Compound  Space group  Case  Method  Atomic volume [Å³/atom]
NbKS3  Amm2  -2.4% strain applied along the [001] axis  DFT-LDA  22
Sn2As2Te5  P-3m1  P-3m1 configuration, 29% heteroatomic pairs  rev-vdW-DF2  30